Compound & Symmetry & Case & Theory & Remark & Result \\
\hline
CaO$_4$Br$_2$ & Ccce & - & PBEsol+D3(BJ) & doubtful: it relaxed to a cell whose proportions differ from the given one's by over 8% & min. optical phonon freq. at Γ (imag. as negative) 69.33 1/cm \\
La2Rh2Ag & P2/m & -1.2% biaxial strain in the (001) plane & r2SCAN & - & min. optical phonon freq. at Γ (imag. as negative) 45.39 1/cm \\
Ba$_3$La$_3$AlGa$_2$Si$_3$ & C2 & - & PET-OMat-S (machine-learned potential) & - & min. optical phonon freq. at Γ (imag. as negative) 50.37 1/cm \\
Ca3Au2 & P-3m1 & - & PBEsol & - & min. optical phonon freq. at Γ (imag. as negative) 58.73 1/cm; ab-plane electron-phonon resistivity at room temperature 37.28 μΩ·cm; phonon resistivity ρ$_{ph}$ parallel to c at room temperature 27.26 μΩ·cm; λ$_e$-ph 0.427; mean free path l$_e$ of conduction electrons at room temperature 6.565 nm \\
WC-type ZrS & - & -1% biaxial strain in the (10-10) plane & HISS & - & min. optical phonon freq. at Γ (imag. as negative) 340.6 1/cm \\
Al7P5As2 & R3m & - & PET-OMat-S (machine-learned potential) & - & min. optical phonon freq. at Γ (imag. as negative) 49.27 1/cm; Tr(κ$_L$)/3 at room temperature 41.43 W/(m·K); lattice contribution to the thermal conductivity normal to the c axis at room temperature 49.75 W/(m·K); κ$_{ph}$ ∥ c at room temperature 24.78 W/(m·K); isotopically pure lattice thermal conductivity κ$_{pure}$ at room temperature, averaged over x, y and z 41.43 W/(m·K) \\
BaPdAu$_2$ & R$\bar{3}$m & - & PET-MAD-S 1.6 (machine-learned potential) & - & min. optical phonon freq. at Γ (imag. as negative) 57.40 1/cm \\
Ni$_4$Au & C2/m & on the lattice of Pt4Au & EAM (force field) & - & min. optical phonon freq. at Γ (imag. as negative) 22.36 1/cm \\
Mn2Ge & P63/mmc & - & HSE12 & doubtful & min. optical phonon freq. at Γ (imag. as negative) 71.45 1/cm \\
PdCo$_2$InSb & P3m1 & - & MACE-MPA-0 (machine-learned potential) & - & min. optical phonon freq. at Γ (imag. as negative) 80.94 1/cm \\
Ti$_2$Co & I4/mcm & - & r2SCAN & - & min. optical phonon freq. at Γ (imag. as negative) 137.6 1/cm \\
BN & Fmm2 & at 1.5 GPa & rev-vdW-DF2 & - & min. optical phonon freq. at Γ (imag. as negative) 736.8 1/cm \\